Simulation summary

[DFT (PBEsol)] sphalerite ZnTe(110) surface, film thickness 15.0 Å: surface energy = 0.34 J/m²; vs experimental value: surface energy = 0.56 J/m² ((110) face, fracture energy, fracture experiments)